compound; space group; functional; formation energy [eV atom⁻¹]
Ag3SbPo4; I-42m, No. 121; r²SCAN; 0.08
CdAu2; Immm, No. 71; GGA-PBEsol; -0.15